Simulation summary

MnGa4 (space group No. 229); r2SCAN+rVV10; density: 6.49 g/cm³; energy above the convex hull of competing phases: -25 meV atom⁻¹; cohesive energy (E_coh): 3.26 eV/atom; electronic DOS g(EF): 0.22 per eV per atom
LiCd4TeSe3 (space group No. 160), no spin; r2SCAN+rVV10; density: 5.40 g/cm³; cohesive energy (E_coh): 2.55 eV/atom; electronic DOS g(EF): 0.255 per eV per atom
PrCuO2 (space group R-3m), (01-12) surface; r2SCAN meta-GGA; surface formation energy: 0.7 J/m^2
Zn3Se2S (space group No. 9), V_Zn^{0} defect, Zn-rich; r2SCAN meta-GGA; energy of formation: 3.9 eV